rhombohedral Sb2Te3 in R-3m, +1.6% uniaxial strain along [1-100], other dimensions held by optB88-vdW → energy relative to the unstrained cell 1.833 meV/atom, uniaxial stress, positive in tension 1.093 GPa
Mg2Hf2GeO8 in C2 by DFT-PBEsol → bulk modulus 131 GPa
TiNiP in P63/mmc by PET-OMat-S (machine-learned potential) → lowest optical phonon at the zone centre (negative if imaginary) 132.9 cm⁻¹
In₂Al₅As₄Bi₃ in R3m, +0.8% strain applied along the [11̄00] axis by DFT-r2SCAN → lowest optical phonon at the zone centre (negative if imaginary) 18.21 cm⁻¹
PdNiGe in P4/nmm, +0.5% strain applied along the [001] axis by DFT-HSE06 → computed band gap 0.00 eV
PtNiRu₂ in P4/mmm by HSEsol → density of states within about 0.4 eV of the Fermi level 0.977 states/eV per atom, highest zone-centre vibration of the computed cell 255.0 cm⁻¹
YSH in P6₃/mmc, +2% (112̄0) biaxial strain by DFT-PBEsol → computed band gap 1.83 eV
Li₂Nb₂Se₃Te in P3m1 by DFT (LDA) (remark: doubtful) → static dielectric constant 17.2